First-principles data

We ran r2SCAN with HSE06's shift on a-In-Ga-Al-O (cation ratio In:Ga:Al = 79:13:8) (remark: a learned potential made the glass) and found that its n at 633 nm is 2.086.
We ran r2SCAN with HSE06's shift on a-SiC0.2N1.022 (2.861 g/cc) (remark: a learned potential made the glass; this method failed a lab check: refractive index) and found that its n at 633 nm is 2.261.
We ran r2SCAN with HSE06's shift on amorphous zinc silicon oxide (Si/(Zn+Si) = 0.27) (remark: a learned potential made the glass) and found that its n at 633 nm is 1.791.
When a-IGZO (Zn:In:Ga = 66:18:16) is calculated with r2SCAN with HSE06's shift (remark: a learned potential made the glass), the n at 633 nm is 2.073.